DFT results

| Formula | System | Functional | Remark | Result |
|---|---|---|---|---|
| a-Al2O3 (7.2 OH/nm²) | inhibitor layer of (3-aminopropyl)triethoxysilane (bound by APTES + OH* → SiC9H22NO3* + H2O), 1.11 nm² supercell | ωB97M-V//r2SCAN+rVV10 | r2SCAN+rVV10 missed its lab check on layers' densities and losses; another form of the layer is likelier; one patch of a glass that a learned potential made; some protons have moved; the slab has a lower form | ΔE_rxn per added molecule, 0 → 0.9 nm⁻² -0.89 eV; ΔE_rxn per added molecule, 0.9 → 1.8 nm⁻² -0.53 eV |
| clean Cu(100) single-crystal surface | ordered monolayer of the phosphonic acid C18H39O3P (R-PO(OH)2 → RPO3H* + ½ H2, R = octadecyl) | BEEF-vdW on rev-vdW-DF2 geometries | not checked against measurements; a small difference, which magnifies errors; at one density or more, a proton has passed between the heads, so the equation gives their average form | differential reaction energy per molecule from 4.51 to 5.26 molecules/nm² (negative = favorable) -1.2 eV |
| a-HfO2 (6.7 OH/nm²) | inhibitor layer of pinacolborane (bound by HBpin + H* → BC6H12O2* + H2), 1.19 nm² supercell | optB88-vdW//r2SCAN+rVV10 | r2SCAN+rVV10 missed its lab check on layers' densities and losses; one patch of a glass that a learned potential made; sensitive to the site; the full layer is bonded otherwise than a lone molecule | ΔE_rxn per added molecule, 2.5 → 3.3 nm⁻² -1.27 eV; ΔE_rxn per added molecule, 3.3 → 4.2 nm⁻² 0.95 eV |
| clean TiN(100) surface | inhibitor layer of ethanol (bound by EtOH → C2H5O* + ½ H2), 1.78 nm² supercell | RPBE//r2SCAN+rVV10 | r2SCAN+rVV10 missed its lab check on layers' densities and losses; its electronic state is in doubt | ΔE_rxn per added molecule, 2.2 → 2.8 nm⁻² -0.56 eV; ΔE_rxn per added molecule, 2.8 → 3.9 nm⁻² -0.54 eV; ΔE_rxn per added molecule, 6.7 → 7.3 nm⁻² 1.79 eV |
| clean (0001) facet of Ru | inhibitor layer of methanethiol (bound by MeSH → CH3S* + ½ H2), 1.57 nm² supercell | RPBE//r2SCAN+rVV10 | r2SCAN+rVV10 missed its lab check on layers' densities and losses | ΔE_rxn per added molecule, 5.1 → 5.7 nm⁻² -0.20 eV; ΔE_rxn per added molecule, 5.7 → 6.3 nm⁻² -0.15 eV; ΔE_rxn per added molecule, 6.3 → 7 nm⁻² 0.92 eV |
| a-SiO2 (4.1 OH/nm²) | inhibitor layer of benzaldehyde (bound by benzaldehyde + H* → C7H7O*), 1.45 nm² supercell | rev-vdW-DF2//r2SCAN+rVV10 | r2SCAN+rVV10 missed its lab check on layers' densities and losses; one patch of a glass that a learned potential made; the slab has a lower form; this layer may not form | ΔE_rxn per added molecule, 0 → 0.7 nm⁻² -0.82 eV; ΔE_rxn per added molecule, 0.7 → 1.4 nm⁻² -0.38 eV; ΔE_rxn per added molecule, 1.4 → 2.1 nm⁻² -0.38 eV; ΔE_rxn per added molecule, 2.1 → 2.8 nm⁻² -0.46 eV; ΔE_rxn per added molecule, 2.8 → 3.4 nm⁻² -0.42 eV; ΔE_rxn per added molecule, 3.4 → 4.1 nm⁻² 0.72 eV |
| bare W(110) | inhibitor layer of butylsilane (bound by SiH3(nBu) → SiC4H11* + ½ H2), 1.48 nm² cell | r2SCAN+rVV10 | this method missed its lab check on layers' densities and losses; a denser layer of further products may form | ΔE_rxn per added molecule, 4 → 4.7 nm⁻² -2.20 eV |
| clean Mo(110) single-crystal surface | ordered monolayer of the thiol C18H38S (R-SH → RS* + ½ H2, R = octadecyl) | optB88-vdW on rev-vdW-DF2 geometries | not checked against measurements; a small difference, which magnifies errors | differential reaction energy per molecule from 3.58 to 4.09 molecules/nm² (negative = favorable) -4.0 eV; differential reaction energy per molecule from 4.09 to 4.77 molecules/nm² (negative = favorable) -4.4 eV |